r²SCAN+rVV10 gives an anatase-type TiO2–SnO2 superlattice with (001) stacking (alternating 5 and 1 cation layers, stress-free, space group I-4m2) (remark: not checked against measurements) a calculated band gap of 2.47 eV. r²SCAN+rVV10 predicts that perovskite-type BaTiO3 in which neodymium replaces 2 of the barium atoms and aluminum replaces 2 of the titanium atoms in 8 formula units (one SQS realization, zero-stress geometry, s.g. Cm) (remark: not checked against measurements; 4f levels left out) has a calculated band gap of 2.30 eV. r²SCAN+rVV10 gives Y,V-codoped polar orthorhombic HfO2 (Pca2₁) with 6.25% Y and 6.25% V on the cation sites (unstressed, disorder represented by a single Hf28Y2V2O64 quasirandom cell) (remark: not checked against measurements) a calculated band gap (counting any defect levels) of 1.94 eV. HSE06 on r²SCAN+rVV10 geometries predicts that wurtzite ZnS with Ca on 33.3% of the cation sites (stress-free, one quasi-random Zn32Ca16S48 cell, lowest unconstrained path found for polarization reversal in 48 formula units) has a calculated band gap (at the transition state) of 3.31 eV. optB86b-vdW predicts that a parallel-oriented AlS-on-HfS2 heterobilayer (GaSe-type AlS), AbC-AbbA (stacking listed bottom to top, anions in uppercase, layers strained to a common in-plane lattice constant) (remark: not checked against measurements) has a calculated band gap of 0.99 eV. HSE06 on r²SCAN+rVV10 geometries predicts that antipolar ZrO2, orthorhombic, SG 61 (Pbca) (on a (011) polar-phase template at 0% epitaxial strain, each phase in its own minimum-energy orientation) (remark: not checked against measurements) has a calculated band gap of 5.48 eV. rev-vdW-DF2 predicts that a bilayer of boron phosphide on MoSSe (Se-Mo-S from the bottom) in AbA Cb stacking (stacking listed bottom to top, anions in uppercase, layers strained to a common in-plane lattice constant) (remark: not checked against measurements) has a calculated band gap of 0.96 eV. HSE06 on r²SCAN+rVV10 geometries predicts that bulk Al0.86B0.14N in the B4 (wurtzite) phase (ordered alloy with zigzag chains of the rarer cation, stress-free) (remark: not checked against measurements) has a calculated band gap of 5.92 eV. HSE06 on r²SCAN+rVV10 geometries gives layered hexagonal (held flat) AlN with Zn on 8.33% of the cation sites and Ge on 8.33% of the cation sites (stress-free, one quasi-random Al40Zn4Ge4N48 cell) (remark: this method missed its lab check) a calculated band gap (counting any defect levels) of 3.70 eV. HSE06 on r²SCAN+rVV10 geometries predicts that Zr-doped wurtzite AlN with Zr on 6.25% of cation sites and charge-compensating vacancies on 2.08% of cation sites ((0001) film with ε_xx = ε_yy = +2% in the film plane, one Al44Zr3N48 SQS supercell, all dipoles reversed together via the layered hexagonal structure) has a calculated band gap (at the transition state) of 3.71 eV. rev-vdW-DF2 with spin-orbit coupling predicts that a bilayer of HfSSe (Se-Hf-S from the bottom) on SnS2 in AbC AbC stacking (sites lettered from the bottom, anions in capitals, strained to a common lattice) (remark: not checked against measurements) has a calculated band gap of 0.38 eV. HSE06 on r²SCAN+rVV10 geometries gives a perovskite (SrTiO3)_8 cell with 1 O missing and Er occupying 2 of the Ti positions (most stable configuration found, fully relaxed cell, P1 symmetry) (remark: not checked against measurements; 4f levels left out) a calculated band gap of 4.50 eV. HSE06 on r²SCAN+rVV10 geometries gives Y,Mo-codoped polar orthorhombic HfO2 (Pca2₁) with 6.25% Y and 3.12% Mo on the cation sites (fully relaxed, one Hf29Y2MoO64 SQS, uniform switching through the tetragonal P4_2/nmc structure) a calculated band gap (at the transition state) of 3.49 eV. HSE06 on r²SCAN+rVV10 geometries gives a rocksalt MgO/ZnO (110) superlattice (alternating 1 and 1 cation layers, stress-free, space group P4/mmm) (remark: not checked against measurements) a calculated band gap of 3.55 eV. HSE06 on r²SCAN+rVV10 geometries gives monoclinic P21/c HfO2 with 12.5% cation-site Eu doping and 3.12% of O sites vacant for charge compensation (unstressed, disorder represented by a single Hf28Eu4O62 quasirandom cell) (remark: not checked against measurements; 4f levels left out) a calculated band gap (counting any defect levels) of 5.32 eV. HSE06 on r²SCAN+rVV10 geometries predicts that ZrO2 (orthorhombic, Pca21, polar) with 1.56% of the anions replaced by Se (unclamped Zr32O63Se supercell, homogeneous polarization inversion that interconverts the polar and nonpolar layers) has a calculated band gap (at the transition state) of 4.43 eV. HSE06 on r²SCAN+rVV10 geometries gives wurtzite GaN co-doped with Be (25% of cation sites) and Sn (25% of cation sites) (unstressed, disorder represented by a single Ga24Be12Sn12N48 quasirandom cell) (remark: this method missed its lab check) a calculated band gap (counting any defect levels) of 2.25 eV. HSE06 on r²SCAN+rVV10 geometries gives a bilayer of GaSe-type GaInS2 (S-In-Ga-S from the bottom) on HfSe2 in AbC BccB stacking (stacking listed bottom to top, anions in uppercase, layers strained to a common in-plane lattice constant) (remark: not checked against measurements) a calculated band gap of 1.20 eV. HSE06 on r²SCAN+rVV10 geometries gives lutetium-doped HfO2, antipolar orthorhombic phase (Pbca), 6.25% of cation sites doped, 1.56% of oxygen sites vacant as compensation (epitaxial constraint: polar phase (001), biaxial strain 0%, orientation of lowest energy for this phase, 1 SQS, Hf30Lu2O63) (remark: not checked against measurements) a calculated band gap (counting any defect levels) of 5.05 eV. HSE06 on r²SCAN+rVV10 geometries gives wurtzite AlN doped with 16.7% Y on the cation sites, with the dopants aligned in continuous columns along the c axis (free of stress, Al40Y8N48 per cell, coherent 180° polarization switching through the hexagonal layered form) a calculated band gap (at the transition state) of 2.74 eV. HSE06 on r²SCAN+rVV10 geometries predicts that wurtzite ZnO with Cd on 8.33% of the cation sites ((0001) film at +3% biaxial strain, one quasi-random Zn44Cd4O48 cell) (remark: this method missed its lab check) has a calculated band gap (counting any defect levels) of 2.37 eV. HSE06 on r²SCAN+rVV10 geometries predicts that a bilayer of GaSe-type GaInS2 (S-Ga-In-S from the bottom) on GaSe-type GaInS2 (S-In-Ga-S from the bottom) in AbbA BaaB stacking (stacking listed bottom to top, anions in uppercase) (remark: not checked against measurements) has a calculated band gap of 2.52 eV. r2SCAN gives ZrO2 in the tetragonal P42/nmc phase with 6.25% germanium and 6.25% cerium substitution on the cation sublattice (unstressed, disorder represented by a single Zr28Ge2Ce2O64 quasirandom cell) (remark: not checked against measurements) a calculated band gap (counting any defect levels) of 2.54 eV. DD-PBE0 on r²SCAN+rVV10 geometries gives perovskite KNbO3 ((111) film at 0% biaxial strain, space group Cm) (remark: not checked against measurements; functionals give different space groups) a calculated band gap of 3.70 eV. HSE06 on r²SCAN+rVV10 geometries gives Sc,Mo-codoped polar orthorhombic Hf0.5Zr0.5O2 (Pca2₁) with 12.5% Sc and 6.25% Mo on the cation sites (unstressed, disorder represented by a single Hf13Zr13Sc4Mo2O64 quasirandom cell) (remark: not checked against measurements) a calculated band gap (counting any defect levels) of 3.03 eV. PBEsol gives Al/W co-doped orthorhombic Pbcn HfO2 with 6.25% Al and 3.12% W on the cation sites (unstressed, disorder represented by a single Hf29Al2WO64 quasirandom cell) (remark: not checked against measurements) a calculated band gap (counting any defect levels) of 2.93 eV. HSE06 on r²SCAN+rVV10 geometries predicts that HfO2:Ti (Pca2₁, Ti on 6.25% of cation sites) ((001) film, in-plane biaxial strain +2%, a single quasi-random Hf30Ti2O64 configuration, best (lowest) unconstrained path found for reversing P in 32 f.u.) has a calculated band gap (at the transition state) of 4.77 eV. HSE06 on r²SCAN+rVV10 geometries predicts that non-polar orthorhombic (Pbcn) HfO2 with S on 6.25% of the anion sites (fully relaxed Hf32O60S4 supercell) (remark: not checked against measurements) has a calculated band gap (counting any defect levels) of 4.73 eV. HSE06 gives wurtzite GaN with Mg on 37.5% of the cation sites and Mo on 12.5% of the cation sites (stress-free, one quasi-random Ga24Mg18Mo6N48 cell) (remark: this method missed its lab check) a calculated band gap (counting any defect levels) of 0.86 eV. HSE06 on r²SCAN+rVV10 geometries gives Al0.67Sc0.33N (wurtzite), Y content 16.7% of cation sites ((0001) film, in-plane biaxial strain -1%, a single quasi-random Al24Sc16Y8N48 configuration, best (lowest) unconstrained path found for reversing P in 48 f.u.) a calculated band gap (at the transition state) of 3.70 eV. r2SCAN predicts that HfO2 in the monoclinic P21/c phase, Sc substituting on 3.12% of cation sites and H on 1.56% of anion sites (unstressed, disorder represented by a single Hf31ScO63H quasirandom cell) (remark: not checked against measurements) has a calculated band gap (counting any defect levels) of 4.62 eV.